BiSb5SeTe8 (Cm, No. 8), two-dimensional crystal, number of layers: 2
functional: r2SCAN+D3(BJ)
computed Eg: 0.62 eV

AlInB4N2Sb4 (Cm, No. 8)
functional: HISS
computed Eg: 0.00 eV

Tl2ZnSnSe4 (I-42m, No. 121), (100) surface, 12.0 Å thin film
functional: HSE06
computed Eg: 1.35 eV

Cd3S2Se (Fdd2, No. 43), (010) surface, 12.5 Å thin film
functional: PBEsol
computed Eg: 1.36 eV

PtBiSe (P213), (001) surface, 6.4 Å film
functional: r2SCAN+SOC
computed Eg: 0.28 eV
experiment: bulk PtBiSe (pyrite type): band gap = 0 eV (a metal, no gap)

zirconium diselenide (Pca21, No. 29)
functional: HSE06@PBE
computed Eg: 1.53 eV
experiment: ZrSe2 (P-3m1): band gap = 1.2 eV

La2Ni2Ga (Cmmm), (100) surface, 3.9 Å film
functional: HSE06
computed Eg: 0.00 eV

CdHgZnTe3 (P3m1, No. 156)
functional: HSE06@PBE
computed Eg: 0.85 eV